Calculated properties

Crystal  Space group  Method  Volume per atom [Å³/atom]
Sc₅BiTe₄  Immm  DFT-r2SCAN  25.8
ScAuIn  F-43m  DFT-r2SCAN  22.9